First-principles data

TiCl4 (P2/c) by PBE+D3(BJ) (remark: without LO-TO splitting) → highest zone-center phonon frequency 442 cm-1
AgCo (P-6m2) by PET-OMat-S (machine-learned potential) → volume 15 Å³/atom
Fe3Co4Ni5 (P2/m), +1.5% shear strain between [001] and [010] by PBEsol → net magnetic moment 1.4 μB/atom
In3Al2As5 (Imm2) by LDA (remark: doubtful: it includes the strain energy of another functional's geometry) → formation energy -0.3 eV/atom